Simulation summary

formula, symmetry, system, method, remark, result, experimental value
VSn₂S₆ (vanadium tin sulfide), "P-3m1, No. 164", -, hybrid DFT (HSE06), -, magnetic moment per atom 0.11 Bohr magnetons per atom, -
Li₃SbS₄ (lithium tetrathioantimonate), "I-43m, No. 217", -, rSCAN, -, cell volume per atom 20.1 Å³/atom, -
rock-salt SnTe, Fm-3m, -, DFT (PBEsol), -, bulk modulus B0 48 GPa, "bulk modulus = 43.5 GPa (cubic, 300 K)"
GeSi3O8, Immm, -, MACE-MPA-0 (machine-learned potential), -, cell volume per atom 8.5 Å³/atom, -
CoMoS₂Se₂, -, nanosheet, hybrid DFT (HSE06), -, largest local spin magnetic moment μ_spin 1.756 Bohr magnetons, -
CaF2, Pnma, -, DFT (PBEsol), -, energy difference ΔE with respect to the fluorite structure 41.83 meV/atom, -
SnGeSe₂, "P4/mmm, No. 123", -, DFT (PBEsol), -, formation energy from the elements -0.31 eV atom⁻¹, -
TiO₂ (titania), "Pnma, No. 62", -, PBEsol+U, -, direction-averaged hole mass mh (harmonic mean) 2.996 m₀, "TiO2 (anatase, I41/amd): hole mass = 0.8 m_e"
GaAl₃N₄ (gallium aluminum nitride), "P-43m, No. 215", -, PBEsol+D3, -, cell volume per atom 10.6 Å³/atom, -
Ta₃Nb₄N₇ (tantalum niobium nitride), "C2/m, No. 12", -, DFT (PBEsol), -, d_min(Ta–first shell) 2.149 angstrom; longest center-to-vertex distance in the Ta coordination polyhedron 2.181 angstrom, -
TiCo6Ge3Si3, P3m1, -1% biaxial strain in the (0001) plane, DFT (PBE), -, cell volume per atom 12.2 Å³/atom, -
PbFe₂ZrO₆ (lead iron zirconium oxide), "R3, No. 146", -, DFT (PBE), -, largest local spin magnetic moment μ_spin 3.740 Bohr magnetons, -
TiMoRu2Si2, Pmc21, -, DFT-LDA, doubtful: it includes the strain energy of another functional's geometry, formation energy from the elements -0.62 eV atom⁻¹, -
SrMg, Pm-3m, at 2 GPa, PET-MAD-S 1.6 (machine-learned potential), -, cell volume per atom 34.0 Å³/atom, -
CaF2-type cobalt disilicide, -, +1.2% strain applied along the [111] axis, DFT-LDA, -, calculated energy band gap 0.00 eV, -
MgZrO₃ (magnesium zirconium trioxide), "P4mm, No. 99", -, GW (G0W0@PBE), -, calculated energy band gap 3.63 eV, -